Simulation summary

1. SrPdP (strontium palladium phosphide) (P6$_3$/mmc, #194), (11$\bar{2}$0) surface, 4.1 Å thick: GGA-PBEsol work function Φ 3.23 eV
2. Ta$_2$NbWSe$_8$ (tantalum niobium tungsten selenide) (Pmm2, #25), N-for-Se substitution (next to 1 Ta and 2 W), 1 in every 16 substituted: rVV10 substitutional energy 0.82 eV
3. In$_2$Ga$_5$P$_2$As$_5$ (Imm2, #44), neutral P antisite on the In site (next to 4 As), supercell size: 28 atoms, reference: pure elements: HSE (remark: doubtful: it includes the strain energy of another functional's geometry) formation energy 2.40 eV
4. Ta-Sn compound TaSn, (001) surface slab, with a thickness of about 11 Å: r²SCAN density of electronic states g(E) within roughly 0.2 eV on either side of the Fermi level 0.432 states/eV per atom
5. Sr-Ag compound Sr$_7$Ag$_3$ (P6$_3$mc, #186), Au-for-Ag substitution, 1 in every 12 substituted: r2SCAN+SOC (remark: doubtful: it includes the strain energy of another functional's geometry) substitutional energy -1.21 eV
6. HgGeSe (Pmn21), (100) surface, 11.6 Å film: r²SCAN computed smallest direct gap 1.214 eV
7. Ti$_5$Te$_4$ (titanium telluride) (I4/m, #87), (101) surface, 10.3 Å thick: vdW-DF3-opt1 (remark: doubtful: it includes the strain energy of another functional's geometry) surface energy γ 1.36 J/m²
8. Pt-Pd-Cu compound PtPdCu$_2$ (Fm$\bar{3}$m, #225): GGA-PBEsol lowest ω$_{opt}$(Γ) (< 0 if imaginary) 138.7 1/cm
9. La$_6$CuSe$_5$ (lanthanum copper selenide) (C2/m, #12): HSE density of electronic states g(E) within roughly 0.4 eV on either side of the Fermi level 0.472 states/eV per atom
10. RuNiSi (ruthenium nickel silicide) (Pnma, #62), (001) surface, 10.4 Å thick: v2-sregTM density of electronic states g(E) within roughly 0.2 eV on either side of the Fermi level 0.935 states/eV per atom
11. Mo4SSe2Te5 (Cm), N substituting for Se (site 2 of 2), 1 in 4: r2SCAN+rVV10 cell length a 28.05 angstrom, cell length b 3.412 angstrom, lattice constant c 5.901 angstrom, average distance from the dopant site to its 3 nearest neighbors 1.986 angstrom, relative change in volume per atom -1.657 %
12. Rh-Ni compound Rh$_2$Ni$_3$ (Immm, #71): PET-OMat-S (machine-learned potential) lowest ω$_{opt}$(Γ) (< 0 if imaginary) 104.7 1/cm
13. TaVO$_5$ (tantalum vanadium oxide) (Pnma, #62), Cr-for-vanadium substitution, 1 in every 4 substituted: HSE (remark: doubtful) computed width of the largest electronic gap close to E$_F$ 1.907 eV
14. HfZr4TiN6 (P3m1), O substituting for N (site 1 of 6), 1 in 18: MACE-MPA-0 (machine-learned potential) substitutional energy -1.66 eV
15. SrBe$_2$P$_2$ (strontium beryllium phosphide) (I4/mmm, #139), (100) surface, 9.1 Å thick: mTASK EA 2.38 eV
16. ScAsTe (P4/nmm, #129), Ge-for-As substitution, 1 in every 8 substituted: M06-SX density of electronic states g(E) within roughly 0.4 eV on either side of the Fermi level 0.200 states/eV per atom
17. tetragonal strontium titanate, Ca-for-Ti substitution, 1 in every 8 substituted: PBE0 (remark: doubtful: the cell isn't fully relaxed) computed E$_{LUMO}$ − E$_{HOMO}$ 0.000 eV, net spin magnetization integrated over the cell 2 μB, maximum site-projected spin moment 0.345 μB
18. cupric oxide (P4$_2$/mmc, #131), Bi-for-Cu substitution, 1 in every 16 substituted: r²SCAN substitutional energy 0.58 eV
19. NaMoF$_6$ (sodium molybdenum fluoride) (Fm$\bar{3}$m, #225), (001) surface, 8.4 Å thick: HSE03 computed bandgap energy 1.93 eV
20. CsAu$_3$S$_2$ (cesium gold sulfide) (P$\bar{3}$m1, #164), P-for-S substitution, 1 in every 12 substituted: B3LYP (remark: doubtful) computed width of the largest electronic gap close to E$_F$ 1.724 eV
21. SrY4Se5 (C2/m), (110) surface, 7.7 Å film: HSEsol computed bandgap energy 0.00 eV
22. Nb-Cr-Fe compound Nb$_5$Cr$_4$Fe (P4/mmm, #123), (110) surface, 8.6 Å thick: GGA-PBEsol density of electronic states g(E) within roughly 0.2 eV on either side of the Fermi level 1.110 states/eV per atom, spin polarization around the Fermi energy -0.57 %, maximum site-projected spin moment 1.044 μB
23. WCo2Ni (I4/mmm), (100) surface, 7.2 Å film: EAM (force field) surface energy γ 2.14 J/m²
24. Li$_2$BF$_5$ (Fddd, #70): HSE computed width of the largest electronic gap close to E$_F$ 10.09 eV, computed E$_{LUMO}$ − E$_{HOMO}$ 10.09 eV
25. CaMo$_2$O$_4$ (calcium molybdenum oxide) (Cmcm, #63), neutral O self-interstitial, supercell size: 42 atoms, reference: pure elements: AM05 (remark: doubtful: it includes the strain energy of another functional's geometry) formation energy -1.35 eV
26. Rh-Co-Ni-Al compound RhCo$_2$Ni$_3$Al$_6$ (Amm2, #38), Ga-for-Co substitution (site 2 of 2), 1 in every 4 substituted: GGA-PBEsol density of electronic states g(E) within roughly 0.4 eV on either side of the Fermi level 0.480 states/eV per atom, spin polarization around the Fermi energy -2.09 %, net spin magnetization integrated over the cell 1.23 μB, maximum site-projected spin moment 0.407 μB
27. SrCa2Pt8Pd (C2/m), neutral Pt vacancy (7-fold site), 36-atom cell: GGA-PBEsol density of electronic states g(E) within roughly 0.4 eV on either side of the Fermi level 0.606 states/eV per atom
28. Sb2VO5 (P-1), Ge substituting for Sb, 1 in 8: RS-DDH net spin magnetization integrated over the cell 1 μB, maximum site-projected spin moment 0.984 μB
29. CaMgAuIn (C2/m), (110) surface, 12.4 Å film: rMS-RPBEl density of electronic states g(E) within roughly 0.2 eV on either side of the Fermi level 0.534 states/eV per atom
30. ScFe$_4$Si$_2$ (scandium iron silicide) (P4$_2$/mnm, #136), (001) surface, 3.7 Å thick: HSE density of electronic states g(E) within roughly 0.2 eV on either side of the Fermi level 0.339 states/eV per atom, spin polarization around the Fermi energy -98.90 %, maximum site-projected spin moment 3.148 μB
31. SrCaZrPbO₆ (R3, no. 146): HSE enthalpy of formation -2.55 eV per atom
32. Zn2CrAl3O8 (R-3m): rSCAN computed width of the largest electronic gap close to E$_F$ 3.092 eV, computed E$_{LUMO}$ − E$_{HOMO}$ 3.092 eV